{"formula": "magnesium indium tin arsenide MgInSnAs₃", "sg": "Imm2, No. 44", "case": "germanium-for-indium substitution", "xc": "derived from HSE06, and from a hydrogen-like model (on r²SCAN+rVV10's band mass), and from the study of a defect (r²SCAN+rVV10, against HSE06's band edges)", "formation energy of ionised Ge at the conduction-band bottom [eV]": 0.18}
{"formula": "magnesium thallium tin arsenide Mg₂TlSn₂As₅", "sg": "P1, No. 1", "case": "germanium-for-thallium substitution", "xc": "derived from HSE06, and from a hydrogen-like model (on r²SCAN+rVV10's band mass), and from the study of a defect (r²SCAN+rVV10, against HSE06's band edges)", "formation energy of ionised Ge at the conduction-band bottom [eV]": -0.63}